r²SCAN shifted to the HSE06 gap gives In₃GaF₆ (Fmmm, #69) a refractive index at 589 nm for light polarized along a of 3.50, a nb(589 nm) of 2.09 and a refractive index along the c axis at 589 nm of 2.20.